Calculated properties

Within PBEsol, SrZrO3 [P63/mmc] is found to have a hole mass (harmonic mean over directions) of 1.578 m_e. Ba3PBi [P-6m2, No. 187] was studied in r2SCAN, where its volume equals 50 Å³ per atom. Within r2SCAN+D3(BJ), BaSrTi2O6 [P4mm] (remark: without LO-TO splitting) is found to have a top optical phonon of 775 cm⁻¹. HfTaReZn [F-43m] was studied in MACE-MPA-0 (machine-learned potential), where its volume equals 17 Å³ per atom. YScN2 [P4/mmm, No. 123] was studied in RPBE, where its volume equals 14 Å³ per atom. Within Stillinger-Weber (force field), CdHg4Se5 [Imm2] is found to have a bulk modulus of 52 GPa. Within PBEsol, ScAs [F-43m, No. 216] is found to have a density of 3.613 g/cm³, a mean distance to the nearest neighbour of 2.616 Å, a lattice constant a of 6.040 Å and a shortest distance from Sc to another atom of 2.616 Å. SnSi3O8 [Pmmm, No. 47] (biaxial ε∥ = -1%, (001) plane) was studied in CHGNet 0.3.0 (machine-learned potential), where its energy relative to the unstrained cell equals 3.892 meV/atom and its mean in-plane stress, positive in tension equals -7.141 GPa. Within PBE, cubic perovskite SrTiO3 (under 3 GPa) is found to have a mean electronic relative permittivity of 6.188, a long-wavelength refractive index (mean over directions) of 2.488 and a birefringence (extraordinary less ordinary index) of 0.000. As measured, SrTiO3 (Pm-3m) at ambient pressure has an electronic permittivity of 6.2 (square of refractive index) and a refractive index of 2.49 (average index). As measured, SrTiO3 (phase not stated) at ambient pressure has a size of the birefringence of 0.001 (single crystal, 99% 18O-substituted, ferroelectric, approximate low-temperature maximum, zero field, rotating analyzer). Within MACE-MPA-0 (machine-learned potential), La2BiAlO6 [P-6m2] (remark: without LO-TO splitting) is found to have a top optical phonon of 859 cm⁻¹. ZnGeCl6 [R-3, No. 148] (at the lattice parameters of ZnSnCl6) was studied in PBE, where its hole mass (harmonic mean over directions) equals 2.272 m_e. Within PBE+D3(BJ), Sb2Te3 [Pnma] (-2.4% uniaxial strain along [001]) is found to have a lattice constant a of 12.66 Å, a lattice constant b of 4.247 Å, a lattice constant c of 11.73 Å, a density of 6.596 g/cm³, a mean distance to the nearest neighbour of 2.915 Å and a shortest distance from Te to its first shell of neighbours of 2.861 Å. In the lab, unstrained Sb2Te3 (tetradymite, R-3m) shows a density of 6.44 g/cm³. Cd3SeTe2 [P3m1, No. 156] was studied in mBJ, where its theoretical band gap equals 1.5 eV. SrAl4 [I4/mmm, No. 139] was studied in r2SCAN, where its lowest optical phonon at the zone centre (negative if imaginary) equals 63.80 cm⁻¹. Ca2NF [P-3m1, No. 164] was studied in PBEsol, where its volume equals 15 Å³ per atom. Within PBEsol, an ultrathin sheet of Bi3SbTe6 is found to have a theoretical band gap of 0.8 eV.